{"compound": "the transition state of the gas-phase abstraction Ti(CH3)Cl3 + H → Ti(CH3)Cl2 + HCl", "system": "doublet path", "method": "ωB97X-D3(BJ)", "imaginary frequency magnitude [1/cm]": 302, "Ti–H bond length (additional bond between the reactants) [Å]": 1.93, "Ti–H Mayer BO (additional inter-reactant bond)": 0.43, "overall charge on the first reactant's atoms by Hirshfeld (stockholder) partitioning [e]": -0.04, "net spin population (α − β) on the first reactant moiety": 0.54}
{"compound": "the transition state of the gas-phase oxidative addition CuI + NH3 → CuH(NH2)I", "system": "triplet path", "method": "ωB97X-D3(BJ)", "imaginary frequency magnitude [1/cm]": 1623, "overall charge on the first reactant's atoms by Hirshfeld (stockholder) partitioning [e]": 0.05, "net spin population (α − β) on the first reactant moiety": 1.15}
{"compound": "transition state for the gas-phase protolysis reaction Ir(CH2CHCH2)(CO)3 + HI → IrI(CO)3 + CH3CHCH2", "system": "on the singlet surface", "method": "ωB97X-D3(BJ)", "imaginary frequency magnitude [1/cm]": 191, "overall charge on the first reactant's atoms by Hirshfeld (stockholder) partitioning [e]": -0.05}
{"compound": "the transition state of the gas-phase reaction Ru(tmm)(CO)2 + SiH3NHSiH3 → RuH(N(SiH3)2)(tmm)(CO)2", "system": "triplet path; second reactant: a molecular model of an imide bridge; surface modeled: silicon nitride; tmm: trimethylenemethane", "method": "ωB97X-D3(BJ)", "imaginary frequency magnitude [1/cm]": 1024, "overall charge on the first reactant's atoms by Hirshfeld (stockholder) partitioning [e]": 0.16, "net spin population (α − β) on the first reactant moiety": 1.52}
{"compound": "the transition state of the gas-phase ligand exchange SiH3N(CH3)2 + Al(C2H5)3 → SiH2(CH2CH3)(N(CH3)2) + AlH(C2H5)2", "system": "singlet path", "method": "ωB97X-D3(BJ)", "imaginary frequency magnitude [1/cm]": 141, "Si–Al bond length (additional bond between the reactants) [Å]": 2.61, "Si–Al Mayer BO (additional inter-reactant bond)": 0.28, "overall charge on the first reactant's atoms by Hirshfeld (stockholder) partitioning [e]": -0.02}
{"compound": "the transition state of the gas-phase ligand exchange TiCl4 + Si2H6 → TiHCl3 + SiH3SiH2Cl", "system": "singlet path", "method": "ωB97X-D3(BJ)", "imaginary frequency magnitude [1/cm]": 248, "Ti–Si bond length (additional bond between the reactants) [Å]": 3.13, "Ti–Si Mayer BO (additional inter-reactant bond)": 0.21, "overall charge on the first reactant's atoms by Hirshfeld (stockholder) partitioning [e]": 0.01}
{"compound": "activated complex in the gas-phase protolytic reaction TaCl5 + HN(CH3)2 → Ta(N(CH3)2)Cl4 + HCl", "system": "on the singlet surface", "method": "ωB97X-D3(BJ)", "imaginary frequency magnitude [1/cm]": 407, "overall charge on the first reactant's atoms by Hirshfeld (stockholder) partitioning [e]": -0.07}
{"compound": "transition state of the gas-phase ligand exchange Ru(dmpd)2 + Al(CH3)3 → Ru(dmpd)(CH3) + Al(dmpd)(CH3)2", "system": "singlet path, step 1 of 2; dmpd: 2,4-dimethylpentadienyl", "method": "ωB97X-D3(BJ)", "imaginary frequency magnitude [1/cm]": 106, "overall charge on the first reactant's atoms by Hirshfeld (stockholder) partitioning [e]": 0.35}